Cd4BeS5 (#82), sulfur monovacancy, site 2c at 0 0.5 0.25 by DD-RSH-CAM -> (2+/0) charge transition level above the VBM 1.76 eV, (2+/0) charge transition level below the CBM 1.38 eV
Ba7In2Se6F8(010) surface (#12), outermost layer Ba7In2Se6F8, subsurface Ba7In2Se6F8 by r2SCAN -> outward displacement of the outermost In atoms relative to the slab centre -0.48 Å
CuSb6O8(SO4)2(001) surface (#2), outermost layer O, subsurface O and S by r²SCAN+rVV10 -> surface energy σ 0.28 J/m2
Ge, substitutional antimony impurity paired with fluorine at an interstitial site by HSE06 -> E_bind for Fermi level at the valence band maximum (energy cost of separating the pair) 0.17 eV, E_bind for Fermi level in the middle of the gap (energy cost of separating the pair) 0.41 eV, E_bind for Fermi level at the conduction band minimum (energy cost of separating the pair) 0.41 eV, E_bind for neutral pair from neutral constituents (energy cost of separating the pair) 1.16 eV